| Compound | System | Functional | Remark | net Bader charge of the hafnium atom under attack [e] | AIM charge on the departing oxygen atom [e] | Bader effective charge of the O atom originating from the molecule [e] | Bader charge on the transferred H atom [e] |
|---|---|---|---|---|---|---|---|
| a-HfSiO₄ | reaction Hf-O + CH3OH → Hf-OCH3 + H-O of one molecule with one Hf-O bond, saddle-point configuration, typical Hf–O bond 2.19 Å, attacked Hf with 7 O, leaving O bonded to 1 Si and 2 Hf, angles to the bond 87° and 136° | r2SCAN+rVV10 | a learned potential made the glass; other bonds change too; the attacked bond doesn't fully break | 2.60 | -1.48 | -1.20 | 0.59 |